Within SevenNet-l3i5+D3(BJ) (machine-learned potential), BiSbAlS₄Cl [Cm, #8] (remark: without LO-TO splitting) is found to have a maximum zone-center phonon frequency (no LO-TO splitting) of 328 cm⁻¹.